Calculated properties

Formula	Space group	Case	Method	Remark	Result
Hf3NbAl2	P-3m1	(10-10) surface, 8.3 Å film	r2SCAN meta-GGA	-	mean distance to the nearest neighbour 2.793 Å; distance between the film's outermost nuclei 6.772 Å; shortest distance between two atoms 2.780 Å
Ca2MnPd3As4	P-4m2	zirconium atom occupying a calcium lattice site, 1 of 8 replaced	DFT (PBEsol)	-	substitution energy 1.15 eV
RbCl2F	Cm	(010) surface, 11.5 Å film	r2SCAN meta-GGA	-	surface energy 0.13 J/m²
RhNi3	P63/mmc	-	PBEsol+SOC	-	calculated band gap 0.00 eV
Hg3S2F2	I213	oxygen atom occupying a fluorine lattice site, 12.5% O-doped	DFT (PBEsol)	-	net spin moment of the cell 1 μB; largest spin moment on one atom 0.456 μB
FrLuSe2	R-3m	(11-20) facet, t_film = 6.2 Å	r2SCAN meta-GGA	-	ionization potential 3.92 eV
Ag3Au5Sn	Imm2	-	HSE06 hybrid DFT	-	density of states within about 0.4 eV of the Fermi level 0.225 states/eV per atom; energy of mixing from Ag8Sn and Au8Sn in the I4/mmm structure -46.26 meV/atom
Na2TiTeO6	R-3	-	MACE-MPA-0 (machine-learned potential)	without LO-TO splitting	highest zone-center phonon frequency 785 cm⁻¹
MgAgF4	P21/c	(001) surface, 5.4 Å film	TASK	-	density of states within about 0.2 eV of the Fermi level 0.823 states/eV per atom
InSbTe2S	Cm	-	HSE06+D3(BJ)	-	calculated band gap 0.26 eV
NbTe4	P4/mcc	-	DFT (PBEsol)	-	formation energy -0.35 eV per atom
CaBi2F8	I4/mmm	(101) facet, t_film = 10.0 Å	SevenNet-0 (machine-learned potential)	-	surface energy 0.33 J/m²
SnS2	I41/amd	Pb substituting for Sn, 1 in 8	vdW-DF3-opt2	-	substitution energy 1.30 eV
Ti4AlN2O	Amm2	-	HSE06 hybrid DFT	-	density of states within about 0.4 eV of the Fermi level 0.367 states/eV per atom
ordered Mg0.5Cd0.5Te	C2/m	neutral cadmium-on-tellurium antisite (next to 2 Cd and 4 Mg), pure-element reservoirs, 48-atom supercell	r2SCAN meta-GGA	-	formation energy 1.67 eV
CaAg2GaS4	I-42m	(100) facet, t_film = 16.9 Å	HSE06 hybrid DFT	-	calculated band gap 0.00 eV
HgZn3STe3	P3m1	neutral Zn vacancy (next to 3 S and 1 Te), 32-atom cell, from the pure elements	DFT (PBEsol)	doubtful	formation energy 1.65 eV
BaLa2SnO6	P21/c	(001) facet, t_film = 17.4 Å	HISS	-	ionization potential 5.12 eV
PdCu5Zn6	C2/m	indium atom occupying a zinc lattice site (next to 6 Cu, 2 Pd and 4 Zn), 1 of 18 replaced	DFT (PBEsol)	-	substitution energy 0.39 eV
CaGeO3 perovskite	Pnma	-	HSE06 hybrid DFT	-	calculated smallest direct gap 3.986 eV
Ta2MnFe	Fm-3m	(110) facet, t_film = 6.4 Å	r²SCAN+rVV10	-	net magnetic moment 0.66 μB per atom
ordered In0.375Al0.625N	Cm	tin atom occupying an aluminum lattice site (site 4 of 5), 1 of 10 replaced	DFT (PBEsol)	doubtful	net spin moment of the cell 0.205 μB; largest spin moment on one atom 0.022 μB
ZrTiSe2Te2	P3m1	neutral tellurium-on-selenium antisite (next to 3 Zr), 24-atom simulation cell	DFT-LDA	-	density of states within about 0.4 eV of the Fermi level 0.442 states/eV per atom
Mo2SSeTe2	Cm	sheet, 1 layer	rVV10	doubtful	electron affinity 4.07 eV
In8Se	I4/mmm	(110) facet, t_film = 16.0 Å	DFT (PBEsol)	-	density of states within about 0.2 eV of the Fermi level 0.430 states/eV per atom
Zr2Nb2C3	C2/m	-	PET-OMAD-S (machine-learned potential)	-	volume 13.5 Å³ per atom
Ta2WMoS8	P3m1	neutral S-on-W antisite, 48-atom cell, from the pure elements	PET-OMAD-S (machine-learned potential)	doubtful: it includes the strain energy of another functional's geometry	formation energy 5.61 eV
ZnSe	R3m	(11-20) surface, 4.0 Å film	HSE06 hybrid DFT	-	mean distance to the nearest neighbour 2.381 Å; distance between the film's outermost nuclei 2.395 Å; shortest distance between two atoms 2.379 Å
Mn2FeNiGe2	Amm2	-	r2SCAN meta-GGA	-	net magnetic moment 1.45 μB per atom
orthorhombic Cu2GeSe3	-	palladium atom occupying a copper lattice site, 1 of 10 replaced	r2SCAN meta-GGA	-	lattice constant a 3.969 Å; lattice constant b 11.77 Å; lattice constant c 5.586 Å; mean distance from the doped site to its 4 nearest neighbours 2.472 Å; change in volume per atom 0.807 %
AuCu2NiSn2	C2/m	-	HSE06 hybrid DFT	-	density of states within about 0.4 eV of the Fermi level 0.267 states/eV per atom
beta-RbCuC2	-	(110) facet, t_film = 9.5 Å	optB88-vdW	-	ionization potential 4.44 eV